We ran ωB97M-V//ωB97X-D3(BJ) on gaseous MnCp(CO)(NCMe) (name: (acetonitrile)(carbonyl)(cyclopentadienyl)manganese) (remark: a ground state's spin is unsure) and found that its E<sub>el</sub>(quintet) − E<sub>el</sub>(triplet) is 0.29 eV.